DFT results

1. Sc4SbTe4 in C2/m, No. 12, +1% uniaxial strain along [001]: HSE06 electronic DOS in a window of about ±0.2 eV centered on the Fermi energy 0.258 states/eV per atom, E_strain 0.537 meV per atom, σ (uniaxial, tension positive) 0.608 GPa
2. MoMnFeZn in F-43m: r2SCAN (remark: doubtful) ΘD (elastic) 364.4 K
3. ZnGeH6 in R-3, No. 148: SevenNet-l3i5 (machine-learned potential) minimum optical phonon frequency ω_min at the Γ point (imaginary modes negative) 106.8 1/cm
4. SrAg2SnS3Se in P1: PET-OMat-S (machine-learned potential) bulk modulus K 29 GPa
5. N (nitrogen) in P42/mnm, No. 136: MVS electron band mass 1.40 m₀
6. TiSe2 (titanium diselenide) in Pnma, No. 62: r2SCAN+rVV10 crystal density 5.099 g cm⁻³, mean NN distance 2.502 Å, cell parameter a 11.58 Å, b-axis length 3.562 Å, c-axis lattice parameter 6.501 Å, shortest interatomic distance involving Ti 2.499 Å [expt.: TiSe2 (hexagonal, P-3m1): density 5.26 g/cm³]
7. Fe9Al2Ga in C2/m, No. 12, C2/m order: SOGGA (remark: doubtful: it includes the strain energy of another functional's geometry) ΔE relative to the Immm configuration 0.078 meV per atom
8. PdPbCl6 in R-3m, No. 166: rev-vdW-DF2 calculated Eg 0.71 eV